Calculated properties

At the r2SCAN level, AlVO4 [Cmcm] (remark: doubtful) shows a conduction-band effective mass of 2.40 m0.